Q: What does GGA-PBEsol give for orthorhombic YCoMn (space group Pmma, No. 51)?
A: The density of states within about 0.2 eV of the Fermi level is 1.152 states/eV per atom, the shear modulus (Hill average) is 47.76 GPa, the Young's modulus (Hill average) is 127.5 GPa, the Poisson's ratio (Hill average) is 0.335, the longitudinal speed of sound in a polycrystal is 5.368 km/s and the transverse speed of sound in a polycrystal is 2.676 km/s.

Task: estimate the MACE-MPA-0 (machine-learned potential) result for cubic NbMnRhAl (space group F4̄3m, No. 216) (remark: without LO-TO splitting).
Answer: highest zone-center phonon frequency 295 cm-1

Task: estimate the B3LYP result for trigonal Al₆N₂P₃As (space group P3m1, No. 156) (at 8 GPa).
Answer: theoretical band gap 0.85 eV

Task: estimate the PET-OMat-S (machine-learned potential) result for GdPdBi (space group P4/nmm).
Answer: energy relative to the F-43m order 413.5 meV/atom